First-principles data

1. Al3NiN [Pm-3m], at the lattice parameters of Fe3NiN: DFT-PBEsol net spin moment 0.00 μB/atom
2. TiFe6Ge6 [P6/mmm]: TPSS net spin moment 0.95 μB/atom
3. VCo2Ge [Fm-3m]: DFT-PBEsol net spin moment 0.69 μB/atom
4. L21 VCo2Al: DFT-PBEsol net spin moment 0.50 μB/atom; vs expt.: saturation moment per atom 0.46 μB (L2_1)
5. IrRuCl6, atomically thin sheet, +1% uniaxial strain along the shortest lattice vector: PW91 net spin moment 0.12 μB/atom
6. double perovskite Sr2CuTeO6, +0.8% isotropic strain within the (001) plane: DFT-PBEsol net spin moment 0.10 μB/atom
7. pyrochlore Gd2Sn2O7: PBE+U net spin moment 1.27 μB/atom
8. TiBiFe2O6 [R3]: DFT-r2SCAN net spin moment 0.00 μB/atom
9. Sr2TiFeO6 [Fm-3m], at the lattice parameters of Sr2RuFeO6: AM05 net spin moment 0.20 μB/atom
10. MnFe2O4 [Fd-3m]: DFT-PBEsol net spin moment 1.00 μB/atom; vs expt.: saturation moment per atom 0.657 μB (spinel, 0 K)
11. MnRuPtNi5 [Immm]: AM05 net spin moment 0.91 μB/atom
12. Co2Pd [P-3m1]: LDA (VWN) net spin moment 1.23 μB/atom
13. VSnSe4 [P-3m1], +2% [11-20] uniaxial strain, lateral dimensions fixed: PBE+D3(BJ) net spin moment 0.19 μB/atom
14. CsCoMnF6 [Imma]: PBE+U net spin moment 0.78 μB/atom
15. CaVO3 [Pm-3m], at the lattice parameters of CaSnO3: DFT-PBE net spin moment 0.20 μB/atom
16. BaMn2V2O8 [R-3]: PBE+U net spin moment 0.00 μB/atom
17. LiFeSe2O8 [C2/m]: PBE+U net spin moment 0.42 μB/atom
18. Sr2Mn3In4Pb [P-4m2]: DFT-PBE net spin moment 0.41 μB/atom
19. CrF2 [P2_1/c], +2.25% [100] uniaxial strain, lateral dimensions fixed: DFT-PBE net spin moment 1.33 μB/atom
20. HoOs2Sn2 [I4/mmm]: DFT-PBEsol net spin moment 0.72 μB/atom
21. Fe2PtNi [P2/m], +3% uniaxial deformation along [010]: DFT-PBEsol net spin moment 1.63 μB/atom
22. RbCdNiF6 [Imma]: DFT-r2SCAN net spin moment 0.00 μB/atom
23. ordered VS0.5Se1.5 [P3m1]: DFT (LDA) net spin moment 0.17 μB/atom
24. CoCuAl2 [P4/mmm], at p = 2 GPa: DFT-PBEsol net spin moment 0.07 μB/atom
25. CaMn2S3 [P-3m1]: DFT (LDA) net spin moment 1.51 μB/atom
26. D022 Mn3Ga [I4/mmm], +3% uniaxial deformation along [100]: DFT (LDA) net spin moment 0.36 μB/atom; vs expt.: unstrained Mn3Ga (D0_22, I4/mmm): saturation moment per atom 0.1 μB
27. La2FeSiO6 [P-1]: HSEsol (remark: not the ground state) net spin moment 0.40 μB/atom
28. Mo3ReS6Se2 [P-6m2]: PBE+D3(BJ) net spin moment 0.04 μB/atom
29. Mn2PtO6 [P42/mnm]: DFT-r2SCAN net spin moment 0.68 μB/atom
30. Eu2STe [P4/mmm]: PBE+U net spin moment 3.50 μB/atom
31. ErNbO4 [I-4m2], +1% isotropic strain within the (001) plane: DFT-PBEsol net spin moment 0.50 μB/atom
32. MnZn6 [Cmmm]: DFT-PBEsol net spin moment 0.37 μB/atom